DFT results

Compound	Symmetry	Method	Remark	Result	expt.
Pd₃Pt₃Si₂Ge	Pm	PET-OMat-S (machine-learned potential)	-	Hill shear modulus 50.92 GPa; E_VRH 139.7 GPa; highest zone-center phonon frequency of the computed cell 348.3 1/cm; mixing energy relative to PdPtGe and PdPtSi in the P1 structure -8.633 meV/atom; Poisson's ratio (Voigt–Reuss–Hill average) 0.372; speed of sound (longitudinal, polycrystalline) 4.431 km s⁻¹	-
GaSc₂InO₆	R3	PBEsol	-	Hill shear modulus 73.67 GPa; E_VRH 195.2 GPa; second-order elastic constant C11 309.2 GPa; second-order elastic constant C12 162.1 GPa; second-order elastic constant C13 123.2 GPa; second-order elastic constant C33 252.3 GPa	-
Cd₂Hg₂Zn₄P₄Br₃Cl	Fmm2	PET-OMAD-S (machine-learned potential)	-	Hill shear modulus 14.93 GPa; E_VRH 39.71 GPa; highest zone-center phonon frequency of the computed cell 383.1 1/cm; mixing energy relative to CdHgZn₂P₂Br₂ and CdHgZn₂P₂Cl₂ in the Pmm2 structure -0.212 meV/atom; Poisson's ratio (Voigt–Reuss–Hill average) 0.329; speed of sound (longitudinal, polycrystalline) 3.341 km s⁻¹	-
WMoS₂Se₂	Pm	PET-OMAD-S+D3(BJ) (machine-learned potential)	-	Hill shear modulus 49.38 GPa; E_VRH 121.8 GPa; Poisson's ratio (Voigt–Reuss–Hill average) 0.233	-
ordered CdSe₀.₇₅S₀.₂₅	P4̄3m	Stillinger-Weber (force field)	-	Hill shear modulus 33.47 GPa; E_VRH 83.55 GPa; mixing energy relative to CdS and CdSe in the F4̄3m structure 3.547 meV/atom	-
Nb2W2Mo	C2/m	PET-MAD-S 1.6 (machine-learned potential)	-	Hill shear modulus 77.38 GPa; E_VRH 202.0 GPa	-
Be₂Zn₄Te₂SSe₃	Cm	PET-OMat-S (machine-learned potential)	-	Hill shear modulus 28.67 GPa; E_VRH 73.29 GPa; highest zone-center phonon frequency of the computed cell 473.1 1/cm; mixing energy relative to Be₂Zn₄S₃Se₃ and Be₂Zn₄Te₃Se₃ in the P1 structure 42.08 meV/atom; Poisson's ratio (Voigt–Reuss–Hill average) 0.278; speed of sound (longitudinal, polycrystalline) 4.373 km s⁻¹	-
WGeSi	I4mm	SevenNet-l3i5 (machine-learned potential)	-	Hill shear modulus 94.18 GPa; E_VRH 246.7 GPa; second-order elastic constant C11 300.9 GPa; second-order elastic constant C12 235.1 GPa; second-order elastic constant C13 94.50 GPa; second-order elastic constant C33 494.8 GPa	-
SnGe2SiO8	Pm	MACE-MPA-0 (machine-learned potential)	-	Hill shear modulus 127.4 GPa; E_VRH 318.4 GPa; highest zone-center phonon frequency of the computed cell 820.6 1/cm; Poisson's ratio (Voigt–Reuss–Hill average) 0.250; speed of sound (longitudinal, polycrystalline) 8.097 km s⁻¹; isotropic aggregate V_S 4.675 km s⁻¹	-
Ag₂CuNiIn₈	P422	SevenNet-l3i5 (machine-learned potential)	-	Hill shear modulus 10.55 GPa; E_VRH 29.82 GPa; highest zone-center phonon frequency of the computed cell 160.6 1/cm; mixing energy relative to AgCuIn₄ and AgNiIn₄ in the I422 structure -9.544 meV/atom	-
Al₂SiO₅	Cmcm	r2SCAN	-	Hill shear modulus 128.7 GPa; E_VRH 326.9 GPa; Poisson's ratio (Voigt–Reuss–Hill average) 0.270; speed of sound (longitudinal, polycrystalline) 10.57 km s⁻¹; isotropic aggregate V_S 5.932 km s⁻¹; Debye temperature (elastic) 938.1 K	Al2SiO5 (andalusite, Pnnm): longitudinal speed of sound 9.763 km/s (single crystal, Voigt average of single-crystal stiffnesses, Brillouin scattering), transverse speed of sound 5.611 km/s (single crystal, 298 K, Hill average from single-crystal elastic constants, Brillouin scattering); Al2SiO5 (sillimanite, Pnma): shear modulus 91.5 GPa (single crystal, 298 K, isotropic aggregate value), Young's modulus 236 GPa (single crystal, isotropic average), Poisson's ratio 0.271 (single crystal, 298 K, Hill average from single-crystal elastic constants, Brillouin scattering), Debye temperature 772 K (from elastic constants)
SnPtS₂Se₂	Imm2	PBE	-	Hill shear modulus 24.06 GPa; E_VRH 59.62 GPa; Poisson's ratio (Voigt–Reuss–Hill average) 0.239	-
InGa₃Al₂P₆	P1	GFN1-xTB (tight binding)	-	Hill shear modulus 35.77 GPa; E_VRH 91.93 GPa; highest zone-center phonon frequency of the computed cell 395.3 1/cm	-
LuInScAlO₆	R3	MACE-MPA-0 (machine-learned potential)	-	Hill shear modulus 78.83 GPa; E_VRH 204.5 GPa; second-order elastic constant C11 298.8 GPa; second-order elastic constant C12 144.9 GPa; second-order elastic constant C13 100.4 GPa; second-order elastic constant C33 241.0 GPa	-
Sn2AsP	P4/mmm	PET-OMAD-S (machine-learned potential)	-	Hill shear modulus 36.32 GPa; E_VRH 93.70 GPa; mixing energy relative to SnP and SnAs in the Fm3̄m structure 11.83 meV/atom; Poisson's ratio (Voigt–Reuss–Hill average) 0.290; speed of sound (longitudinal, polycrystalline) 4.367 km s⁻¹; isotropic aggregate V_S 2.375 km s⁻¹	-
TaMnGe₄	C2/m	PET-OMat-S (machine-learned potential)	-	Hill shear modulus 85.29 GPa; E_VRH 199.3 GPa	-
ordered Sn₀.₃₇₅Si₀.₁₂₅Ge₀.₅	P4̄3m	r2SCAN	-	Hill shear modulus 40.61 GPa; E_VRH 99.37 GPa; mixing energy relative to SiGe and SnGe in the F4̄3m structure 33.38 meV/atom; Poisson's ratio (Voigt–Reuss–Hill average) 0.224; calculated Vickers hardness (empirical relation) 6.131 GPa; speed of sound (longitudinal, polycrystalline) 4.662 km s⁻¹	-
body-centered cubic Nb	-	PET-MAD-S 1.6 (machine-learned potential)	-	Hill shear modulus 7.86 GPa; E_VRH 23.01 GPa; second-order elastic constant C11 142.6 GPa; second-order elastic constant C12 88.74 GPa; second-order elastic constant C44 2.27 GPa	shear modulus 37.7 GPa, Young's modulus 103 GPa (bcc, 298 K), C11 246.5 GPa (bcc, single crystal, 300 K, adiabatic), C12 134 GPa (cubic, single crystal, 298 K), C44 28.5 GPa (300 K)
ordered In₀.₅Ga₀.₅Sb	P3m1	PBE	doubtful	Hill shear modulus 22.43 GPa; E_VRH 56.58 GPa; second-order elastic constant C11 71.33 GPa; second-order elastic constant C12 26.03 GPa; second-order elastic constant C13 18.51 GPa; second-order elastic constant C33 86.98 GPa	-
YScAlN₃	P3m1	PET-MAD-S 1.6 (machine-learned potential)	-	Hill shear modulus 121.5 GPa; E_VRH 300.0 GPa; second-order elastic constant C11 355.9 GPa; second-order elastic constant C12 124.5 GPa; second-order elastic constant C13 78.60 GPa; second-order elastic constant C33 422.7 GPa	-
HfSnS₂Se₂	P2/m	MACE-MPA-0+D3(BJ) (machine-learned potential)	-	Hill shear modulus 21.90 GPa; E_VRH 54.62 GPa; Poisson's ratio (Voigt–Reuss–Hill average) 0.247	-
Mg₂Si₂AsP₃	C2	PET-OMat-S (machine-learned potential)	-	Hill shear modulus 31.29 GPa; E_VRH 81.24 GPa; highest zone-center phonon frequency of the computed cell 460.6 1/cm; mixing energy relative to MgSiP₂ and MgSiAs₂ in the I4̄2d structure 2.220 meV/atom; Poisson's ratio (Voigt–Reuss–Hill average) 0.298; speed of sound (longitudinal, polycrystalline) 6.485 km s⁻¹	-
cubic perovskite CsHgCl₃	-	LDA	doubtful	Hill shear modulus 15.06 GPa; E_VRH 40.33 GPa; second-order elastic constant C11 72.97 GPa; second-order elastic constant C12 26.13 GPa; second-order elastic constant C44 11.12 GPa; Poisson's ratio (Voigt–Reuss–Hill average) 0.339	-
TaSiC₂	R3m	MACE-MPA-0 (machine-learned potential)	-	Hill shear modulus 54.73 GPa; E_VRH 148.0 GPa; second-order elastic constant C11 265.7 GPa; second-order elastic constant C12 130.7 GPa; second-order elastic constant C13 121.1 GPa; second-order elastic constant C33 226.6 GPa	-
W₂MoS₉	Cmmm	PET-MAD-S 1.6 (machine-learned potential)	-	Hill shear modulus 37.64 GPa; E_VRH 97.39 GPa; highest zone-center phonon frequency of the computed cell 450.0 1/cm	-
HfTiSn₂S₈	C2/m	MACE-MPA-0 (machine-learned potential)	-	Hill shear modulus 24.28 GPa; E_VRH 61.93 GPa; highest zone-center phonon frequency of the computed cell 325.5 1/cm; mixing energy relative to TiSnS₄ and HfSnS₄ in the Imma structure 1.450 meV/atom; Poisson's ratio (Voigt–Reuss–Hill average) 0.275; speed of sound (longitudinal, polycrystalline) 4.248 km s⁻¹	-
ordered Ta₀.₅Nb₀.₅N	P6̄m2	SevenNet-0 (machine-learned potential)	-	Hill shear modulus 152.1 GPa; E_VRH 395.0 GPa; second-order elastic constant C11 477.0 GPa; second-order elastic constant C12 211.0 GPa; second-order elastic constant C13 216.6 GPa; second-order elastic constant C33 767.0 GPa	-
YSc₂N₃	I4/mmm	PET-OMAD-S+D3(BJ) (machine-learned potential)	-	Hill shear modulus 153.6 GPa; E_VRH 363.9 GPa; second-order elastic constant C11 395.5 GPa; second-order elastic constant C12 105.8 GPa; second-order elastic constant C13 77.98 GPa; second-order elastic constant C33 417.6 GPa	-
Hf3CN2	P6322	PET-OMAD-S (machine-learned potential)	-	Hill shear modulus 143.7 GPa; E_VRH 356.1 GPa; second-order elastic constant C11 443.1 GPa; second-order elastic constant C12 147.6 GPa; second-order elastic constant C13 98.04 GPa; second-order elastic constant C33 477.3 GPa	-
InGa₂Al₂As₅	R3m	PET-OMat-S+D3(BJ) (machine-learned potential)	-	Hill shear modulus 35.19 GPa; E_VRH 89.52 GPa; second-order elastic constant C11 117.2 GPa; second-order elastic constant C12 41.51 GPa; second-order elastic constant C13 34.70 GPa; second-order elastic constant C33 132.8 GPa	-
TeSe₅	C2	PET-MAD-S 1.6 (machine-learned potential)	-	Hill shear modulus 5.94 GPa; E_VRH 14.83 GPa; highest zone-center phonon frequency of the computed cell 228.3 1/cm; Poisson's ratio (Voigt–Reuss–Hill average) 0.248; speed of sound (longitudinal, polycrystalline) 1.951 km s⁻¹; isotropic aggregate V_S 1.130 km s⁻¹	-
ScAlBr5Cl	P1	PET-OMat-S (machine-learned potential)	-	Hill shear modulus 20.37 GPa; E_VRH 47.60 GPa; highest zone-center phonon frequency of the computed cell 289.6 1/cm; mixing energy relative to ScAlCl₆ and ScAlBr₆ in the R3̄ structure 4.669 meV/atom	-